Calculations on Al4Ni2IrCu (space group Pmm2) with GGA-PBEsol yield a wavenumber of the lowest-lying optical phonon at the Brillouin zone centre (negative if imaginary) of 46.56 cm⁻¹, an electron-phonon coupling constant λ of 0.290 and an electronic mean free path at T = 300 K of 14.42 nm.

Calculations on ordered Nb2BSn0.5Ge0.5 (space group P-6m2) with PET-MAD-S 1.6 (machine-learned potential) yield a wavenumber of the lowest-lying optical phonon at the Brillouin zone centre (negative if imaginary) of 96.65 cm⁻¹.

With GGA-PBEsol, we obtain for titanite-type CaGe2O5 (space group C2/c) (+2% biaxial strain in the (001) plane, other dimensions held) a wavenumber of the lowest-lying optical phonon at the Brillouin zone centre (negative if imaginary) of 82.55 cm⁻¹, a mean clamped-ion dielectric constant of 3.928 and a n∞ (orientational average) of 1.982.

Calculations on InTi8 (space group I4/mmm) with r²SCAN yield a wavenumber of the lowest-lying optical phonon at the Brillouin zone centre (negative if imaginary) of 116.7 cm⁻¹.